DFT results

compound; space group; method; remark; calculated VBM–CBM gap [eV]; measured
BaNbF6; #2; hybrid DFT (HSE06); -; 2.35; -
C11H11F3N2O4S; #2; hybrid DFT (HSE06); -; 3.84; -
NiRhBO5; #2; hybrid DFT (HSE06); -; 0.00; -
Bi(HSeO3)(SeO3); #36; r2SCAN+rVV10; -; 4.09; -
Mn2O3; #15; hybrid DFT (HSE06); -; 2.47; Mn2O3 (ζ, perovskite, P-1): band gap = 0.45 eV (direct)
Cs2RbCu2F7; I4/mmm; DFT (r2SCAN); -; 0.00; -
K2BH4; P21/m; r2SCAN+rVV10; -; 0.00; -
Rb2NpPu2Se6; C2/m; r2SCAN+rVV10; -; 0.62; -
Li4TcH5; #87; hybrid DFT (HSE06); -; 2.06; -
C16H12F3NO3; #2; hybrid DFT (HSE06); -; 2.93; -
Cs2AuHI6; I4/mmm; hybrid DFT (HSE06); -; 1.51; -
HfRuSi; #46; DFT (r2SCAN); -; 0.00; -
Pd2IrS2; #72; hybrid DFT (HSE06); -; 0.00; -
YZn3Mn4O12; #204; hybrid DFT (HSE06); -; 0.00; -
SrSmCuSe3; Cmcm; hybrid DFT (HSE06); 4f levels left out; 1.78; -
C6H14O5; #4; hybrid DFT (HSE06); -; 7.17; -
Ca3LaTi4O12; #6; hybrid DFT (HSE06); -; 0.00; -
Sr2PdSi; #38; DFT (r2SCAN); -; 0.00; -
C4H5N3O5; #2; hybrid DFT (HSE06); -; 3.61; -
C6H17GeN3S3; #2; r2SCAN+rVV10; -; 3.22; -
PdPt3Si2; #26; hybrid DFT (HSE06); -; 0.00; -
TiIr2; #65; DFT (r2SCAN); -; 0.00; -
CuMnSe2; #111; hybrid DFT (HSE06); -; 0.00; -
Li2LaIO6; #148; hybrid DFT (HSE06); -; 4.90; -
NaMgSnCl6; #163; hybrid DFT (HSE06); -; 0.83; -
Ca2Au7Ge; #115; DFT (r2SCAN); -; 0.00; -
Bi14O20(SeO4); #1; DFT (r2SCAN); -; 3.17; -
LiTlCl4; C2/m; hybrid DFT (HSE06); -; 3.25; -
LiAcNpO5; #15; r2SCAN+U; -; 2.57; -
NH4NO3; P-421m; hybrid DFT (HSE06); -; 5.19; -
CsSbF4; Pbam; DFT (r2SCAN); -; 5.10; -
Fr3RbNa2Bi2; #156; hybrid DFT (HSE06); -; 0.29; -